Simulation summary

| compound | symmetry | functional | result |
|---|---|---|---|
| CsMn2AsS | P4/mmm | r2SCAN+rVV10 | ρ 4.69 g/cm^3; signed distance to the hull of all other phases (positive above) 12 meV/atom; cohesive energy Ec 3.74 eV/atom |
| hcp titanium | - | PBE | enthalpy of formation 0.00 eV/atom |
| YbVO4 | F-43m | r²SCAN | largest site-resolved magnetic moment 0.94 Bohr magnetons; saturation magnetization 0.07 T; energy change from FM to the most stable non-FM ordering 0.0 meV per magnetic atom |
| WOs2Si | Pnma | PBE | ρ 16.89 g/cm^3; signed distance to the hull of all other phases (positive above) 227 meV/atom; cohesive energy Ec 7.42 eV/atom; density of states at the Fermi energy 0.36 per eV per atom |
| ferric molybdate | Pm | r2SCAN+U | net spin moment 0.00 μB per atom |
| YRb3F6 | P-31c | r²SCAN | enthalpy of formation -3.54 eV/atom |
| Ga4IrRhLi | P4/mmm | r²SCAN | volume per atom 15.0 Å³/atom |
| EuLiPSe4 | Ama2 | r2SCAN+U, with Eu²⁺ and U = 5 eV | lowest-lying empty 4f level position calculated with r2SCAN + Hubbard U 9.9 eV; r2SCAN+U energy of the highest occupied 4f state -0.4 eV |